DFT results

formula & space group & theory & remark & top zone-centre optical mode [cm⁻¹] \\
\hline
KBaAs & P-62m, no. 189 & PET-OMat-S (machine-learned potential) & without LO-TO splitting & 162 \\
NiRhAl2 & Fm-3m, no. 225 & PET-OMat-S (machine-learned potential) & without LO-TO splitting & 323 \\
TiV3Si2C6 & P3m1, no. 156 & MACE-MPA-0 (machine-learned potential) & without LO-TO splitting & 678 \\
La4Li4SiGe3 & C2, no. 5 & DFT (PBEsol) & without LO-TO splitting & 491 \\
IrNi & Pm-3m, no. 221 & hybrid DFT (HSE06) & without LO-TO splitting & 261 \\
BaGaO3 & Pm-3m, no. 221 & DFT (LDA) & without LO-TO splitting & 545 \\
ZrRu6Si5 & Cmmm, no. 65 & DFT (PBEsol) & without LO-TO splitting & 439 \\
Pt4Ni3Ga & I4/mmm, no. 139 & MACE-MPA-0 (machine-learned potential) & without LO-TO splitting & 222 \\